First-principles data

WMo3S8 in Pmm2, Sc substituting for Mo (site 2 of 3), 1 in 6; PBE+D3(BJ) (remark: doubtful: the moment doesn't fit the electron count, so bands are partly filled on this k-mesh); M_tot per cell: 1.157 Bohr magnetons; maximum site-projected spin moment: 0.220 Bohr magnetons
tetragonal ZnBe3O4 in #121, neutral vacancy on the Zn sublattice (V_Zn), 40-atom supercell at +0.5% (001) epitaxial strain; DFT (PBEsol); M_tot per cell: 2 Bohr magnetons; maximum site-projected spin moment: 0.272 Bohr magnetons
rhombohedral Nb2LiNaO6 in #146, neutral vacancy on the Li sublattice (V_Li), simulation box of 40 atoms; DFT (PBE); M_tot per cell: 0.998 Bohr magnetons; maximum site-projected spin moment: 0.098 Bohr magnetons
trigonal CrMoW2N4 in #164, neutral vacancy on the W sublattice (V_W), simulation box of 32 atoms; DFT (r2SCAN) (remark: doubtful: the cells may be in different spin or electronic states, so their differences needn't come from the stated change); M_tot per cell: 11.6 Bohr magnetons
rhombohedral NbTaLi2O6 in #146, neutral vacancy on the Ta sublattice (V_Ta), simulation box of 40 atoms; WC; M_tot per cell: 5 Bohr magnetons; maximum site-projected spin moment: 0.954 Bohr magnetons
orthorhombic BaSi2 in #62, In on the Si site (In_Si) (site 3 of 3), 1 in every 16 substituted; PBE+D4 (remark: doubtful); M_tot per cell: 0.222 Bohr magnetons; maximum site-projected spin moment: 0.112 Bohr magnetons
cubic Cr4AlCuS8 in #216, neutral vacancy on the S sublattice (V_S) (next to 3 Cr and 1 Cu), simulation box of 28 atoms; DFT (PBE) (remark: doubtful: the moment doesn't fit the electron count, so bands are partly filled on this k-mesh); M_tot per cell: 25.25 Bohr magnetons; maximum site-projected spin moment: 3.015 Bohr magnetons
tetragonal Ac2O2BrCl in #99, S on the Cl site (S_Cl), 1 in every 4 substituted; DFT-LDA; M_tot per cell: 1 Bohr magnetons; maximum site-projected spin moment: 0.398 Bohr magnetons